DFT results

compound & symmetry & case & method & result \\
\hline
tetragonal Ag2Pd9Nb & P4/mmm & Au substitutional on Pd (site 1 of 4), 1 in 18 & DFT-r2SCAN & density of states within about 0.4 eV of the Fermi level 0.747 states/eV per atom \\
orthorhombic FeB (iron monoboride) & Cmcm & Ni substitutional on Fe, 1 in 12 & DFT-r2SCAN & density of states within about 0.4 eV of the Fermi level 0.470 states/eV per atom; spin polarisation near the Fermi level -46.63 %; net spin moment of the cell 20.91 μB; largest spin moment on one atom 2.165 μB \\
tetragonal SnCuAg2Se4 & I-4 & - & rev-vdW-DF2 & density of states within about 0.4 eV of the Fermi level 0.539 states/eV per atom \\
Mg2ZrRh & F-43m & - & r2SCAN+SOC & density of states within about 0.4 eV of the Fermi level 0.832 states/eV per atom \\
tetragonal AlGaCu2Pd2Zr2 & P-4m2 & neutral Cu vacancy, 32-atom cell & optPBE-vdW & density of states within about 0.4 eV of the Fermi level 0.472 states/eV per atom \\
orthorhombic Ge2Si3C3 & Amm2 & - & GFN1-xTB (tight binding) & density of states within about 0.4 eV of the Fermi level 0.050 states/eV per atom \\
tetragonal Rh4ZrY3 & P4/mmm & - & DFT-PBEsol & density of states within about 0.4 eV of the Fermi level 0.602 states/eV per atom \\
orthorhombic CoZr3Ge2 & Pnma & - & DFT (LDA) & density of states within about 0.4 eV of the Fermi level 0.742 states/eV per atom \\
HfTiW14 & Cmmm & neutral W vacancy (site 3 of 6), 32-atom cell & HSEsol & density of states within about 0.4 eV of the Fermi level 0.441 states/eV per atom \\
tetragonal CuNi9Nb2 & P4/mmm & - & DFT-r2SCAN & density of states within about 0.4 eV of the Fermi level 0.676 states/eV per atom \\
trigonal Mo2NbTaC2 & P3m1 & W substitutional on Ta, 1 in 4 & DFT-r2SCAN & density of states within about 0.4 eV of the Fermi level 0.381 states/eV per atom \\
rhombohedral Al2Ag4Mg & R-3m & - & r2SCAN+SOC & density of states within about 0.4 eV of the Fermi level 0.263 states/eV per atom \\
Cu3AsSe4 & I-42m & Br substituting for Se, 1 in 16 & DFT-PBEsol & density of states within about 0.4 eV of the Fermi level 0.417 states/eV per atom \\
monoclinic Ti3NbO8 & Cm & - & optB88-vdW & density of states within about 0.4 eV of the Fermi level 0.583 states/eV per atom \\
Ta4Nb2VC7 & R3m & Si substituting for C (site 6 of 7), 14.3% Si & optB88-vdW & density of states within about 0.4 eV of the Fermi level 0.461 states/eV per atom \\
trigonal ZnRhTi & P-3m1 & - & BEEF-vdW & density of states within about 0.4 eV of the Fermi level 0.615 states/eV per atom \\
tetragonal Al4NiPt2Ru & I4/mmm & Ag substitutional on Ni, 1 in 4 & DFT-r2SCAN & density of states within about 0.4 eV of the Fermi level 0.313 states/eV per atom \\
monoclinic Sn8Cu7Au & P2/m & - & rev-vdW-DF2 & density of states within about 0.4 eV of the Fermi level 0.335 states/eV per atom \\
MgZrGa6 & P4/mmm & neutral Mg vacancy, 32-atom cell & DFT-r2SCAN & density of states within about 0.4 eV of the Fermi level 0.346 states/eV per atom \\
hexagonal CaRuO3 (calcium ruthenium trioxide) & P6322 & - & DFT (LDA) & density of states within about 0.4 eV of the Fermi level 0.554 states/eV per atom \\
orthorhombic Ag2SrSi2 & Fmmm & - & TASK & density of states within about 0.4 eV of the Fermi level 0.266 states/eV per atom \\
Y2PtN2 & I4/mmm & C substituting for N, 1 in 10 & DFT-HSE06 & density of states within about 0.4 eV of the Fermi level 0.197 states/eV per atom \\
Cu3SbSe4 & I-42m & Mo substituting for Cu (site 1 of 2), 6.67% Mo & BLYP & density of states within about 0.4 eV of the Fermi level 0.405 states/eV per atom \\
hexagonal In3Ir2Sc3 & P-62m & - & DFT (LDA) & density of states within about 0.4 eV of the Fermi level 0.618 states/eV per atom \\
tetragonal Al3CuAg3 & I4mm & Co substitutional on Ag (next to 4 Ag, 5 Al and 4 Cu), 1 in 15 & DFT-PBEsol & density of states within about 0.4 eV of the Fermi level 0.269 states/eV per atom \\
cubic InNi4Zr & F-43m & Sn substitutional on In, 25% Sn & DFT-r2SCAN & density of states within about 0.4 eV of the Fermi level 0.814 states/eV per atom \\
rhombohedral Zr2Hf2C3O & R-3m & neutral C vacancy (next to 6 Hf), 32-atom cell & DFT-HSE06 & density of states within about 0.4 eV of the Fermi level 0.223 states/eV per atom \\
Ca5In & P4/mmm & Ag substituting for In, 1 in 4 & DFT-PBEsol & density of states within about 0.4 eV of the Fermi level 1.017 states/eV per atom \\
tetragonal InAgCu2Ba & I4mm & - & DFT-PBEsol & density of states within about 0.4 eV of the Fermi level 0.470 states/eV per atom \\
tetragonal diplatinum silicide & - & - & optB88-vdW & density of states within about 0.4 eV of the Fermi level 0.284 states/eV per atom \\
antiperovskite NiFe3N & - & - & DFT-r2SCAN & density of states within about 0.4 eV of the Fermi level 0.731 states/eV per atom; spin polarisation near the Fermi level -76.34 %; largest spin moment on one atom 2.672 μB \\
monoclinic Cu2BaO3 & P2/m & - & DFT-r2SCAN & density of states within about 0.4 eV of the Fermi level 0.298 states/eV per atom \\